Calculated properties

WC predicts that orthorhombic AgCuAu2Sn2 (Immm) has a N(E) within ~0.2 eV of E_F of 0.337 states/eV per atom.

r²SCAN+D3(BJ) predicts that triclinic C20H16Br4FeS8Se8 (P-1) ((010)-plane biaxial strain: -1.6%) has a maximum distance from Fe to its first-shell neighbors of 2.380 Å and an out-of-plane strain ε_⊥ for the (010) orientation of 1.769 %.

r2SCAN gives tetragonal Ta2OsIr2NiZn2 (P-4m2) (remark: doubtful: it relaxed to a cell whose proportions differ from the given one's by over 8%) a N(E) within ~0.2 eV of E_F of 0.317 states/eV per atom.

PBEsol gives Hf4Nb4Mo (I4/mmm) (on the lattice of Ta4Nb4Mo) a computed E_gap of 0.0 eV.